Calculated properties

Crystal & Symmetry & System & Theory & Remark & Result \\
\hline
Cl loss from SiH$_3$Cl* to give SiH$_3$* and Cl* on the Si-terminated (10$\bar{1}$2) facet of TaSi$_2$ already carrying 7.9 Br adatoms per nm² & - & A = 1.53 nm² & rev-vdW-DF2 & this method missed its lab check on clean surfaces' barriers; the layer has a lower arrangement that the search missed; the surface itself rearranges; the layer rearranges into a higher form than its reference, and a lower one may exist; may include a further rebuilding of the surface; it binds differently on the clean surface & energy of the transition state less that on the clean surface, both relative to the gas 2.24 eV \\
N$_2$H$_4$* + F* → NH$_2$NH* + HF* on Ru(0001) (11.8 F/nm² precoverage) & - & A = 1.02 nm² & r2SCAN+rVV10//rev-vdW-DF2 & the same calculation in rev-vdW-DF2 missed its lab check on clean surfaces' barriers; it binds differently on the clean surface & energy of the transition state less that on the clean surface, both relative to the gas 0.22 eV \\
p(2×1)-O/Mo(110) (0.5 ML, threefold hollow) & - & surface O atom (bonded to H and 2 Mo; donating an H bond to O; 0.5 Å above the adsorbate-free surface's top heavy atom) beside reacted 2,2,6,6-tetramethyl-3,5-heptanedione (enol) (split into C11H19O2 (on Mo) and H (on O)), surface coverage 0.55 nm⁻² & r2SCAN on r2SCAN+rVV10 geometries & other products may be lower & Bader charge of O (ground state) -1.23 e; Bader charge of O (with the core hole, counting its charge) -0.84 e \\
pristine W(100) & - & one impact of a neutral 25 eV He atom, impacting along the normal, in-plane distances 1.63 Å from the uppermost W and 1.06 Å from an W 1.5 Å below the top, at 0 K, when the force on the projectile peaks & r2SCAN molecular dynamics & the slab is thin for this impact; one trajectory, not a mean & depth of the projectile (below the host's highest atom, negative above it) 3.79 Å \\
SiH$_3$SiH$_2$* on Si-terminated tetragonal WSi$_2$(112) precovered with 14.5 Si*/nm² & - & A = 1.24 nm² & rev-vdW-DF2 & an adsorbed state may be short-lived; the search may have missed a lower arrangement of the layer & net Bader charge on the adsorbate 0.04 e; work function change on adsorption -0.15 eV; highest harmonic wavenumber of the adsorbate 2150 cm-1 \\
gaseous Cr(CO)4(OH2) & - & name: aquatetracarbonylchromium & binary-encounter-Bethe (BEB) theory on Hartree-Fock orbitals with an ωB97M-V threshold & not checked against measurements; its ionization threshold is unsure & peak total electron-impact ionization cross section 16.9 Å²; electron energy at the peak of the ionization cross section 96 eV \\
GaN & P6$_3$mc & Cu interstitial at a threading edge dislocation, Burgers vector 1/3⟨11-20⟩, line along [0001], glide plane (1-100), core structure: 8 ring, one defect per 10.4 Å of line & DFT (r2SCAN) & this method missed its lab check in Si; the clean core has a lower form, which was corrected for; the core shifts or is rebuilt, so it depends on the defects' spacing & binding energy to the dislocation (positive if they attract, charge +1) 4.37 eV \\
rupture of the Si–O bond of Si(OSiH$_3$)$_3$-OH (a molecular model of SiO$_2$) by F⁻-assisted water attack in aqueous medium & - & 3 extra explicit H2O, [etchant] = 1 M, associative alternative to the lowest pathway found & PBE0-D3(BJ)/SMD//B3LYP-D4 & this method missed its lab check & Gibbs energy barrier at 25 °C (largest rise from the reactants or any minimum reached first) 73.3 kJ/mol \\